Within r2SCAN+rVV10, Pd6 cluster on Pt(111) (lowest form found, unreacted with the surface) (remark: this method missed its lab check; the program warned about an electronic state) is found to have an energy gain per atom on clustering of isolated adatoms (positive if clustering is favorable) of 0.27 eV, an E$_{detach}$ (one atom to an isolated adatom) of 0.43 eV, a binding energy per atom relative to free atoms (positive = bound) of 4.04 eV, a reaction energy for dissociation into adsorbed fragments of 4 and 2 atoms of 0.68 eV and a reaction energy for dissociation into adsorbed fragments of 3 and 3 atoms of 0.68 eV.
Within LAK with a full core hole on r2SCAN geometries, the mean spectrum of 8 random O atoms in amorphous InZnO_x (In/Zn = 1/2) (defect-free, quenched sample 6, 1 eV broadening, energy scale calibrated to ZnO's measured peak) (remark: such values missed their lab check; a learned potential made the glass) is found to have an E$_{onset}$ (O K-edge, σ = 0.25 Mb) of 531.64 eV, an O K-edge XAS intensity-weighted average energy (IWAE, 528–548 eV) of 538.34 eV, an O K-edge XAS peak position (1st of 2 peaks) of 533.8 eV and an O K-edge photoabsorption peak location (no. 2 of 2) of 537.5 eV.
Within r2SCAN+rVV10//rev-vdW-DF2, the reaction HMe-amd* → Me-amd* + H* on Al/Cu-terminated θ-CuAl2(101) (HMe-amd: N,N'-dimethylacetamidine, Me-amd: N,N'-dimethylacetamidinate) (remark: the same calculation in rev-vdW-DF2 missed its lab check) is found to have a reaction barrier measured from the adsorbed reactant of 0.87 eV and an E$_{TS}$ relative to the gas-phase reactant of -0.91 eV.
Within r2SCAN on HSE06 geometries, Ga on Al's site next to La on Al's site in α-Al2O3 in R-3c (charge +1, spin 1/2, about C1 symmetry, nucleus: O with 3 Al at 1.87 to 2.00 Å and 1 O at 2.13 Å, with the most spin) is found to have an electric quadrupole interaction constant eQV_zz/h of O-17 of -7.54 MHz and a ∫(ρ↑ − ρ↓) dV over the atom's Voronoi cell of 0.500 electrons.
Vacancy-assisted hafnium migration in MoC in P$\bar{6}$m2 (on Mo's site, paired with a vacancy of Mo) was studied in PBEsol on r2SCAN geometries (remark: the same calculation in r2SCAN missed its lab check), where its diffusion activation energy at constant vacancy concentration equals 2.74 eV.
P-doped wurtzite Al$_{0.75}$Sc$_{0.25}$N (4.17% anion substitution) (stress-free, one quasi-random Al36Sc12P2N46 cell, uniform polarization reversal through the layered hexagonal structure) was studied in LDA (remark: the same calculation in r2SCAN+rVV10 missed its lab check; real films switch at far lower fields), where its E$_{c}$ (intrinsic, max. path slope, forward) equals 17.9 MV/cm and its intrinsic switching field from the maximum slope of the energy path, backward equals 15.6 MV/cm.
Within rev-vdW-DF2 with HSE06 band edges, interstitial Ru in WO3 in P21/c (with the pure elements as reservoirs) (remark: a lower state may be missing; an unsure finite-size correction; not checked against measurements) is found to have a formation energy ΔE$_{f}$ with the Fermi level at the center of the bandgap of -1.95 eV and a thermodynamically stable charge state at E$_{F}$ = E$_{VBM}$ + E$_{g}$/2 of 5 e.
Within LAK on r2SCAN geometries, an In atom (bonded to 6 O; 3.62 Å from the defect) at interstitial H (charge -1; as H on metal; nearest metals Ga at 1.7 Å, Zn at 1.7 Å, Ga at 2.5 Å, In at 3.5 Å and In at 3.6 Å) in amorphous In-Ga-Zn-O (In:Ga:Zn = 2:3:1) (remark: such values missed their lab check, which had only other elements; a learned potential made the glass; usually not the lowest form at this charge; includes a lasting rearrangement of the glass; the sign means little, as η is near 1) is found to have a C_Q(¹¹⁵In) of 184 MHz.